DFT results

At the HSE06 level, the Si-Zr pair (Si_{Al}–Zr_{Al}) in 2H-aluminum nitride (charge +1, spin 1/2, about C1 symmetry, nucleus: Al with 4 N at 1.88 to 1.90 Å, 3.28 Å from the atom with the most spin) shows a ²⁷Al nuclear quadrupole coupling constant (NQCC) of -1.80 MHz, an EFG asymmetry parameter η of 0.76, an atomic spin population (Voronoi partitioning) of 0.009 electrons, an atomic s spin population ρs (PAW sphere) of 0.001 electrons, a PAW-sphere p spin population of the atom of 0.002 electrons and an integrated d spin density inside the atomic PAW sphere of 0.001 electrons.